First-principles data

## aluminum nitride, Zr–Zr defect pair (ZrAl–ZrAl), spin-1/2 center with charge +1, near-Cs symmetry
DD-PBE0 on HSE06 geometries results
sum of Al atomic spin populations: 0.12 electrons
sum of N atomic spin populations: 0.28 electrons
sum of Zr atomic spin populations: 0.60 electrons

## A-lanthana, Al–Al defect pair (AlLa–AlLa), +1 charge state, S = 1/2, symmetry close to C1
HSE results
sum of Al atomic spin populations: 0.00 electrons
sum of La atomic spin populations: -0.01 electrons
sum of O atomic spin populations: 1.01 electrons

## α-Al2O3 (space group R-3c), Zn on Al's site next to interstitial H, charge -1, spin 1/2, about C3 symmetry
r²SCAN on HSE06 geometries results
remark: this charge is never the stable one
sum of Al atomic spin populations: 0.01 electrons
sum of H atomic spin populations: 0.62 electrons
sum of O atomic spin populations: 0.34 electrons
sum of Zn atomic spin populations: 0.03 electrons

## alpha-quartz germania (space group P3$_{1}$21, trigonal), N–Al defect pair (NO–AlGe), 0 charge state, S = 1, near-C1 symmetry
r²SCAN on HSE06 geometries results
sum of Al atomic spin populations: -0.01 electrons
sum of Ge atomic spin populations: 0.00 electrons
sum of N atomic spin populations: 1.80 electrons
sum of O atomic spin populations: 0.21 electrons